| compound | space group | method | enthalpy of formation [eV atom⁻¹] |
|---|---|---|---|
| Al₃As₂P | C222 | DFT-PBE | -0.53 |
| zincblende SiSn | - | DFT (LDA) | 0.15 |